First-principles data

r2SCAN+rVV10//rev-vdW-DF2 gives Al(CH₃)₂ on Al-terminated RuAl(100) with 1.9 preadsorbed PF₃ per nm² (1.07 nm² cell) (remark: the same calculation in rev-vdW-DF2 missed its lab check on clean surfaces) a formation energy (against Al(s), CH4(g) and H2(g)) of 0.35 eV and a change in adsorption energy from the clean surface (positive if weaker) of -0.53 eV. DFT (r2SCAN) predicts that interstitial H near the Si₂N₂O/Si(001) interface (0.5 Å into the Si from interface 1, bonded to 1 Si at charge +1, bonded to 1 Si at charge -1, Fermi level at the VBM of Si, against H2 molecules) (remark: one site in one model; not converged with the cell's size; not checked against measurements) has a formation energy (charge -1) of 1.15 eV. hybrid DFT (HSE06) predicts that interstitial O near the interface of Al2SiO5 on GaN(0001) (4.6 Å into the amorphous Al2SiO5 from interface 2, the N face, (000-1), of GaN against Al2SiO5, bonded to 2 Al + 1 O at charge 0, bonded to 2 Al at charge -2, Fermi level at the VBM of GaN, against O2 molecules) (remark: one site in one model; not checked against measurements) has a formation energy (charge 0) of 1.00 eV. optB88-vdW//rev-vdW-DF2 gives CH₃CH₂O adsorbed on Mo(110) with an Cl precoverage of 8.9 nm⁻² (1.12 nm² cell) (remark: the same calculation in rev-vdW-DF2 missed its lab check on clean surfaces; the layer rearranges into a higher form than its reference, and a lower one may exist) a formation energy (against CH4(g), H2O(g) and H2(g)) of 0.93 eV and a change in adsorption energy from the clean surface (positive if weaker) of 1.20 eV. r2SCAN+rVV10//rev-vdW-DF2 gives SiH₃SiH₂ on Rh(111) with 2.5 Me-amd nm⁻² preadsorbed (1.57 nm² cell, Me-amd: N,N'-dimethylacetamidinate) (remark: the same calculation in rev-vdW-DF2 missed its lab check on clean surfaces; an adsorbate has partly split; the slab's lower magnetic state isn't used) a formation energy (against SiH4(g) and H2(g)) of -4.67 eV. HISS gives an Al vacancy close to the Si₃N₄/Al₀.₂₅Ga₀.₇₅N interface for the two polar orientations of Al₀.₂₅Ga₀.₇₅N (3.2 Å into the Al0.25Ga0.75N from interface 1, the metal face, (0001), of Al0.25Ga0.75N against Si3N4, at a site bonded to 4 N, Fermi level at the VBM of Al0.25Ga0.75N, against fcc Al) (remark: one site in one model; a broken-symmetry spin state; a hybrid's energy for a metal is a doubtful reference; not checked against measurements) a formation energy (charge +1) of 8.15 eV. hybrid DFT (HSE06) gives H_O in a-InLaO (In:La = 5:1) (mean over sites, Fermi level at the conduction band minimum, against ½O2 and ½H2) (remark: a learned potential made the glass; not checked against measurements; some of its traps are shallow in r2SCAN, and may ionise in a larger cell) a formation energy (charge -1) of 4.53 eV. HSE06 (relaxed in HSE06) predicts that the Cl_O defect in a-Ga-Zn-O (Ga/Zn = 5/1) (mean over sites, Fermi level at the conduction band minimum, against ½Cl2 and ½O2) (remark: a learned potential made the glass; not checked against measurements) has a formation energy (charge +1) of 3.23 eV and a formation energy (charge -1) of 3.16 eV.